PBE0-D3(BJ)//ωB97X-D3(BJ) run on gas-phase dissociative electron attachment e⁻ + AsH(tBu) → As(tBu)⁻ + H (remark: not checked against measurements) finished: 0 K thermochemical threshold energy = 2.00 eV
r2SCAN-D4//ωB97X-D3(BJ) run on the gas-phase dissociative electron attachment e⁻ + RhF(NH2) → Rh(NH2) + F⁻ (remark: not checked against measurements; a ground state's spin is unsure) finished: 0 K thermochemical threshold energy = 1.13 eV
ωB97M-V//ωB97X-D3(BJ) run on gas-phase DEA reaction RuH(CO)₃ + e⁻ → Ru(CO)₃⁻ + H (remark: not checked against measurements; unsure, as CCSD(T) disagrees) finished: 0 K thermochemical threshold energy = 1.20 eV
ωB97M-V//ωB97X-D3(BJ) run on gas-phase dissociative electron attachment e⁻ + TiCl3(NEt2) → TiCl2(NEt2)⁻ + Cl (remark: not checked against measurements) finished: 0 K thermochemical threshold energy = 2.64 eV
B2GP-PLYP-D3(BJ)//ωB97X-D3(BJ) run on gas-phase dissociative electron attachment e⁻ + TeCl(OiPr) → TeCl + OiPr⁻ (remark: not checked against measurements) finished: 0 K thermochemical threshold energy = 0.58 eV
PBE0-D3(BJ)//ωB97X-D3(BJ) run on gas-phase dissociative electron attachment e⁻ + Si(O)MeF → Si(O)Me + F⁻ (remark: not checked against measurements) finished: 0 K thermochemical threshold energy = 2.99 eV
B2GP-PLYP-D3(BJ)//ωB97X-D3(BJ) run on gas-phase dissociative electron attachment e⁻ + Nb(NtBu)(OH) → Nb(OH)⁻ + NtBu (remark: not checked against measurements; a ground state's spin is unsure) finished: 0 K thermochemical threshold energy = 5.04 eV
r2SCAN-D4//ωB97X-D3(BJ) run on gas-phase dissociative ionization e⁻ + Ge(vinyl)3 → Ge(vinyl)2⁺ + C2H3 + 2 e⁻ (remark: not checked against measurements) finished: 0 K thermochemical threshold energy = 10.02 eV
ωB97M-V//ωB97X-D3(BJ) run on gas-phase dissociative electron attachment e⁻ + Mo(allyl)(CO)2 → Mo(allyl)(CO)⁻ + CO (remark: not checked against measurements; a ground state's spin is unsure) finished: 0 K thermochemical threshold energy = 0.84 eV
B2GP-PLYP-D3(BJ)//ωB97X-D3(BJ) run on gas-phase dissociative ionization e⁻ + Ni(CO)2(py) → Ni(CO)(py) + CO⁺ + 2 e⁻, py: pyridine (remark: not checked against measurements) finished: 0 K thermochemical threshold energy = 15.44 eV
ωB97M-V//ωB97X-D3(BJ) run on gas-phase dissociative ionization e⁻ + CoCl2(py) → CoCl(py) + Cl⁺ + 2 e⁻, py: pyridine (remark: not checked against measurements) finished: 0 K thermochemical threshold energy = 16.76 eV
r2SCAN-D4//ωB97X-D3(BJ) run on gas-phase dissociative ionization e⁻ + PCl2(NEtMe) → PCl2 + NEtMe⁺ (rearranged) + 2 e⁻ (remark: not checked against measurements) finished: 0 K thermochemical threshold energy = 8.14 eV